First-principles data

Task: estimate the DFT-r2SCAN result for monoclinic Sc₆PtAs₂S₃ (C2/m, #12).
Answer: volume 19.1 Å³ per atom

Task: estimate the r²SCAN+rVV10 result for tetragonal Zn₂SnSe₄ (P4̄2m, #111).
Answer: volume 25.0 Å³ per atom